{"formula": "gas-phase DI process e⁻ + RhCl₂(OH) → 2e⁻ + RhCl₂⁺ + OH", "xc": "PBE0-D3(BJ)//ωB97X-D3(BJ)", "remark": "not checked against measurements; a ground state's spin is unsure", "thermodynamic energy threshold E_thr at 0 K [eV]": 12.10}
{"formula": "gas-phase dissociative ionization e⁻ + CoCp(PH3) → Co(PH3) + Cp⁺ + 2 e⁻", "xc": "r2SCAN-D4//ωB97X-D3(BJ)", "remark": "not checked against measurements; a ground state's spin is unsure", "thermodynamic energy threshold E_thr at 0 K [eV]": 12.14}
{"formula": "gas-phase dissociative ionization e⁻ + TaCl4(SMe) → TaCl4⁺ + SMe + 2 e⁻", "xc": "B2GP-PLYP-D3(BJ)//ωB97X-D3(BJ)", "remark": "not checked against measurements", "thermodynamic energy threshold E_thr at 0 K [eV]": 9.96}
{"formula": "Cu⁻ formation from gaseous Cu(C₂H₄) by electron attachment with loss of neutral C₂H₄", "xc": "B2GP-PLYP-D3(BJ)//ωB97X-D3(BJ)", "remark": "not checked against measurements", "thermodynamic energy threshold E_thr at 0 K [eV]": -0.84}
{"formula": "the gas-phase dissociative ionization e⁻ + GeMe2(OMe)2 → GeMe2(OMe) + OCH3⁺ (rearranged) + 2 e⁻", "xc": "B2GP-PLYP-D3(BJ)//ωB97X-D3(BJ)", "remark": "not checked against measurements", "thermodynamic energy threshold E_thr at 0 K [eV]": 11.26}
{"formula": "the gas-phase dissociative ionization e⁻ + MnF4 → MnF3⁺ + F + 2 e⁻", "xc": "CCSD(T)//ωB97X-D3(BJ)", "remark": "not checked against measurements; some of this molecule's thresholds have a large triples correction", "thermodynamic energy threshold E_thr at 0 K [eV]": 14.18}
{"formula": "gas-phase dissociative electron attachment e⁻ + Si(vinyl)Cl3 → SiCl3⁻ + C2H3", "xc": "B2GP-PLYP-D3(BJ)//ωB97X-D3(BJ)", "remark": "not checked against measurements", "thermodynamic energy threshold E_thr at 0 K [eV]": 1.43}
{"formula": "gas-phase dissociative electron attachment e⁻ + MoMeCl3 → MoCl3 + CH3⁻", "xc": "ωB97M-V//ωB97X-D3(BJ)", "remark": "not checked against measurements", "thermodynamic energy threshold E_thr at 0 K [eV]": 2.17}
{"formula": "the gas-phase dissociative ionization e⁻ + tBuF → CH3CFCH3⁺ + CH3 + 2 e⁻", "case": "parent molecule: tert-butyl fluoride", "xc": "PBE0-D3(BJ)//ωB97X-D3(BJ)", "thermodynamic energy threshold E_thr at 0 K [eV]": 10.74}
{"formula": "gas-phase dissociative ionization e⁻ + SiMe3(OtBu) → SiMe2(OtBu) + CH3⁺ + 2 e⁻", "xc": "B2GP-PLYP-D3(BJ)//ωB97X-D3(BJ)", "remark": "not checked against measurements", "thermodynamic energy threshold E_thr at 0 K [eV]": 13.63}
{"formula": "the gas-phase dissociative electron attachment e⁻ + LaCl3(NH3) → LaCl3⁻ + NH3", "xc": "CCSD(T)//ωB97X-D3(BJ)", "remark": "not checked against measurements", "thermodynamic energy threshold E_thr at 0 K [eV]": -0.26}
{"formula": "gas-phase dissociative ionization e⁻ + SiMe3(OMe) → SiMe2(OMe) + CH3⁺ + 2 e⁻", "xc": "CCSD(T)//ωB97X-D3(BJ)", "remark": "not checked against measurements", "thermodynamic energy threshold E_thr at 0 K [eV]": 13.79}
{"formula": "WCl₄⁺ + Cl + 2e⁻ channel in electron ionization of gaseous WCl₅", "xc": "r2SCAN-D4//ωB97X-D3(BJ)", "remark": "not checked against measurements", "thermodynamic energy threshold E_thr at 0 K [eV]": 10.88}
{"formula": "gas-phase dissociative electron attachment e⁻ + SiMe2(OH) → SiMe(OH)⁻ + CH3", "xc": "PBE0-D3(BJ)//ωB97X-D3(BJ)", "remark": "not checked against measurements", "thermodynamic energy threshold E_thr at 0 K [eV]": 2.21}
{"formula": "gas-phase dissociative electron attachment e⁻ + TaCl5(SMe2) → TaCl4(SMe2)⁻ + Cl", "xc": "PBE0-D3(BJ)//ωB97X-D3(BJ)", "remark": "not checked against measurements", "thermodynamic energy threshold E_thr at 0 K [eV]": 1.97}
{"formula": "gas-phase dissociative ionization e⁻ + SbCl2(SMe) → SbCl(SMe)⁺ + Cl + 2 e⁻", "xc": "PBE0-D3(BJ)//ωB97X-D3(BJ)", "remark": "not checked against measurements", "thermodynamic energy threshold E_thr at 0 K [eV]": 10.84}
{"formula": "the gas-phase dissociative ionization e⁻ + Se(CF3)Cl → Se(CF3)⁺ + Cl + 2 e⁻", "xc": "CCSD(T)//ωB97X-D3(BJ)", "remark": "not checked against measurements", "thermodynamic energy threshold E_thr at 0 K [eV]": 12.50}
{"formula": "OH⁻ formation from GeCl₂(OH) by gas-phase DEA with loss of neutral GeCl₂", "xc": "PBE0-D3(BJ)//ωB97X-D3(BJ)", "remark": "not checked against measurements", "thermodynamic energy threshold E_thr at 0 K [eV]": 0.61}
{"formula": "the gas-phase dissociative ionization e⁻ + InMe2Ph → InMe2⁺ + Ph + 2 e⁻", "xc": "B2GP-PLYP-D3(BJ)//ωB97X-D3(BJ)", "remark": "not checked against measurements", "thermodynamic energy threshold E_thr at 0 K [eV]": 9.04}
{"formula": "PF₃⁺ + Co(CO)(NO) + 2e⁻ fragmentation channel of gas-phase Co(CO)(NO)(PF₃) under electron impact", "xc": "PBE0-D3(BJ)//ωB97X-D3(BJ)", "remark": "not checked against measurements", "thermodynamic energy threshold E_thr at 0 K [eV]": 12.46}
{"formula": "electron-induced loss of a singly charged oxygen cation from gas-phase ReOBr leaving neutral ReBr and 2 free electrons", "xc": "ωB97M-V//ωB97X-D3(BJ)", "remark": "not checked against measurements; unsure, as CCSD(T) disagrees; includes a large, rough spin-orbit shift; a ground state's spin is unsure", "thermodynamic energy threshold E_thr at 0 K [eV]": 20.51}
{"formula": "gas-phase dissociative electron attachment e⁻ + AsH2Et → AsH2 + C2H5⁻", "xc": "r2SCAN-D4//ωB97X-D3(BJ)", "remark": "not checked against measurements", "thermodynamic energy threshold E_thr at 0 K [eV]": 2.77}
{"formula": "gas-phase dissociative electron attachment e⁻ + Ru(NMe2)3 → Ru(NMe2)2⁻ + NMe2", "xc": "PBE0-D3(BJ)//ωB97X-D3(BJ)", "remark": "not checked against measurements; a ground state's spin is unsure", "thermodynamic energy threshold E_thr at 0 K [eV]": 2.17}
{"formula": "the gas-phase dissociative ionization e⁻ + SnMe3(Me-amd) → SnMe3 + Me-amd⁺ (rearranged) + 2 e⁻", "case": "Me-amd: N,N'-dimethylacetamidinato", "xc": "ωB97M-V//ωB97X-D3(BJ)", "remark": "not checked against measurements", "thermodynamic energy threshold E_thr at 0 K [eV]": 11.32}
{"formula": "H⁻ production by DEA to gas-phase NiHCl with NiCl as the neutral fragment", "xc": "ωB97M-V//ωB97X-D3(BJ)", "remark": "not checked against measurements; an electronic state is unsure", "thermodynamic energy threshold E_thr at 0 K [eV]": 1.58}
{"formula": "capture of a free electron by vapor-phase Fe(C₂H₄)(CO)₃ with dissociation to Fe(CO)₃⁻ + C₂H₄", "xc": "r2SCAN-D4//ωB97X-D3(BJ)", "remark": "not checked against measurements; a ground state's spin is unsure", "thermodynamic energy threshold E_thr at 0 K [eV]": -0.60}
{"formula": "gas-phase ion-pair dissociation e⁻ + CoCl(CO) → Co(CO)⁺ + Cl⁻ + e⁻", "xc": "PBE0-D3(BJ)//ωB97X-D3(BJ)", "remark": "not checked against measurements", "thermodynamic energy threshold E_thr at 0 K [eV]": 8.01}
{"formula": "F⁻ production by DEA to gas-phase RhF₅ with RhF₄ as the neutral fragment", "xc": "CCSD(T)//ωB97X-D3(BJ)", "remark": "not checked against measurements", "thermodynamic energy threshold E_thr at 0 K [eV]": -1.92}
{"formula": "the gas-phase dissociative ionization e⁻ + InMe(NH2) → In(NH2)⁺ + CH3 + 2 e⁻", "xc": "PBE0-D3(BJ)//ωB97X-D3(BJ)", "remark": "not checked against measurements", "thermodynamic energy threshold E_thr at 0 K [eV]": 8.63}
{"formula": "the gas-phase dissociative electron attachment e⁻ + Si(CH2SiMe3)(OMe)3 → Si(OMe)3⁻ + CH2SiMe3", "xc": "B2GP-PLYP-D3(BJ)//ωB97X-D3(BJ)", "remark": "not checked against measurements", "thermodynamic energy threshold E_thr at 0 K [eV]": 2.87}
{"formula": "gas-phase dissociative ionization e⁻ + Hf(NMe2)2(OiPr) → Hf(NMe2)(OiPr)⁺ + NMe2 + 2 e⁻", "xc": "r2SCAN-D4//ωB97X-D3(BJ)", "remark": "not checked against measurements", "thermodynamic energy threshold E_thr at 0 K [eV]": 9.37}
{"formula": "electron-impact ion-pair formation of V⁺ and F⁻ from gas-phase VF", "xc": "CCSD(T)//ωB97X-D3(BJ)", "remark": "not checked against measurements", "thermodynamic energy threshold E_thr at 0 K [eV]": 9.08}